First-principles data

Calculations on a neutral vacant Se site (site 5 of 5) in a sheet of VPt2SSe5 (27-atom cell) with GGA-PBEsol (remark: doubtful) yield a work function of 5.04 eV.
Calculations on Al substituting for In in Ca2OsInO6 (P21/c) (1 in 4) with HSE (remark: not the ground state) yield a lattice constant a of 5.443 Å, a lattice constant b of 5.609 Å, a lattice constant c of 9.476 Å, a mean distance from the doped site to its 6 nearest neighbours of 1.982 Å and a change in volume per atom of -2.733 %.
Measurements on TiO2 (rutile, P42/mnm) find an electron affinity of 4 eV (single crystal, vacuum-reduced n-type, derived using Au work function 4.9 eV, Au Schottky barrier height). With GGA-PBEsol, we obtain for a (1 1 0) slab of rutile (TiO2) (6.5 Å film) an electron affinity of 5.12 eV.
With GGA-PBEsol, we obtain for Be substituting for Ga (next to 1 As, 2 P and 1 Sb) in Ga3PAsSb (No. 31) (1 in 12) a theoretical gap between filled and empty levels of 0.000 eV.
With HSEsol, we obtain for a BaMg2AgSi(1 0 0) slab (No. 107) (9.1 Å film) a theoretical band gap of 0.00 eV.
With HSEsol, we obtain for TaTi3Mo2Pt2 (No. 107) a theoretical band gap of 0.00 eV.
With MACE-MPA-0 (machine-learned potential), we obtain for a MnPt3Sb8(0001) slab (No. 148) (7.4 Å film) (remark: not the ground state) a surface energy of 0.77 J/m².
Calculations on the (10-10) surface of AgAl5 (P-3m1) (12.4 Å film) with HSE yield a theoretical band gap of 0.00 eV.
With r²SCAN, we obtain for ScAsTe (Pnma) (remark: doubtful) a mean electron mass of 0.19 electron masses.
With HSE, we obtain for a VMo6(10-11) slab (No. 166) (7.5 Å film) a work function of 4.05 eV.
With GGA-PBEsol, we obtain for a (0001) film of NbCo3 (about 14 Å thick, with Rh for the outermost Co) a work function of 5.25 eV.
With r²SCAN, we obtain for a WMn2Ga(1 1 0) slab (No. 225) (6.2 Å film) a density of states within about 0.2 eV of the Fermi level of 0.728 states/eV per atom, a spin polarisation near the Fermi level of 4.18 % and a largest spin moment on one atom of 3.775 μB.